Calculated properties

Within RPBE, the Ti6IrZn (100) surface (Pm-3) (slab: large) is found to have an energy of adsorption of CO (GGA-RPBE) of -2.55 eV.
The (111) surface of UNiIr2 (P4/mmm) was studied in RPBE, where its energy of adsorption of CO (GGA-RPBE) equals -1.553 eV.
the In5Bi2Te (20-1) surface (Cm) was studied in RPBE (remark: relaxed again into space group Fmm2, with a volume 10% larger than its try's), where its energy of adsorption of CO (GGA-RPBE) equals -0.02 eV, its energy of adsorption of COOH (GGA-RPBE) equals 0.05 eV and its E_ads(CO) − E_ads(COOH) (RPBE) equals -0.07 eV.
The (10-10) surface of TlInSe (P31m) was studied in RPBE (remark: relaxed again into space group P3m1, with a volume 26% larger than its try's), where its energy of adsorption of CO (GGA-RPBE) equals -0.03 eV.